Calculated properties

## hydroxylated α-Al₂O₃(0001) slab carrying 15.3 bridging OH groups per square nanometer of surface, Ru atom (in C8H10O2Ru; bonded to 6 C, and to O of the surface) of the adsorbed product of the step Ru(dmbd)(CO)3 → Ru(dmbd)(CO)2* + CO (dmbd = 2,3-dimethylbutadiene), adsorbed at a surface density of 0.73 × 10¹⁴ per cm²
r²SCAN ΔSCF on r²SCAN+rVV10 geometries results
remark: its lab check passed, but had no case like this; its calibration, in a metal, may not carry over; the product may have lower forms; less sure for a transition metal in a compound
Ru 3d5/2 XPS binding energy referred to the vacuum level of the surface before adsorption and calibrated to a single measured peak: 285.82 eV

## gaseous Al(vinyl)Cl, name: chloro(vinyl)aluminium
binary-encounter-Bethe (BEB) theory on Hartree-Fock orbitals with an ωB97M-V threshold results
remark: not checked against measurements
total electron impact ionisation cross-section at 8 eV: 0.0486 Å²
total electron impact ionisation cross-section at 10 eV: 0.426 Å²
total electron impact ionisation cross-section at 12 eV: 0.958 Å²
total electron impact ionisation cross-section at 15 eV: 2.47 Å²
total electron impact ionisation cross-section at 20 eV: 5.13 Å²
total electron impact ionisation cross-section at 30 eV: 8.54 Å²